Calculated properties

Zn2AgAu2Ca (space group P-3m1, trigonal), (11-20) surface plane, 8.9 Å thick layer
functional: PBEsol
remark: doubtful
density of states within about 0.2 eV of the Fermi energy: 0.427 states/eV per atom

MgIrZn2 (space group I-4m2), (100) surface, 5.6 Å film
functional: LDA
remark: doubtful
density of states within about 0.2 eV of the Fermi energy: 0.396 states/eV per atom

Al2InNiIr2Ti3 (space group Amm2, orthorhombic), (0 1 0) surface plane, 12.5 Å thick layer
functional: HSE06
density of states within about 0.2 eV of the Fermi energy: 0.485 states/eV per atom

InZr4Sc (space group Cmmm, orthorhombic)
functional: optB86b-vdW
density of states within about 0.2 eV of the Fermi energy: 1.172 states/eV per atom